First-principles data

With hybrid DFT (HSE06), we obtain for interstitial In in HfO2 [Pca21] (in the lowest form on its migration path) (remark: depends on the cell's size; not checked against measurements) a minimum principal component of the elastic dipole tensor, charge state +3, Fermi level at the valence band maximum (positive for expansion) of 26.7 eV, an intermediate principal double-force moment of the defect (elastic dipole, positive = expansive), charge +3, Fermi level at the top of the valence band of 32.7 eV and a maximum eigenvalue of the elastic dipole tensor Pij for q = +3 and EF = E_VBM (positive = expansive) of 52.1 eV.
Calculations on low-density amorphous InGaZnO4 (5.24 g/cm³) with one O atom replaced by N (O site, first shell in the undefected cell: 2 Zn at 1.99, 2.00 Å + 2 In at 2.05, 2.16 Å) with DFT (r2SCAN) (remark: a learned potential made the glass; not checked against measurements, and a related check on crystals missed; a single hole may be bound too weakly; one site in one model) yield a (0/1+) thermodynamic transition level below the conduction band edge of 0.91 eV, a (1-/0) thermodynamic transition level below the conduction band edge of 0.55 eV, a (0/1+) thermodynamic transition level above the valence band edge of 0.36 eV and a (1-/0) thermodynamic transition level above the valence band edge of 0.72 eV.
Calculations on the reaction 1/2 [NiCl2]2(g) + 1/2 SiH2Cl2(g) → Ni(s) + 1/2 SiCl4(g) + HCl(g) with ωB97M-V with measured sublimation enthalpies (remark: this method missed its lab check) yield a heat of reaction at 298 K (ΔH) of -1.38 eV.
Calculations on a neutral Zr atom interacting with a neutral Xe atom in vacuum (lowest state found, impact parameter b = 0, vs. Ecm) with scalar-relativistic CCSD(T) (remark: not checked against measurements) yield a classical turning point at 1000 eV of 0.709 Å and a classical turning point at 3000 eV of 0.505 Å.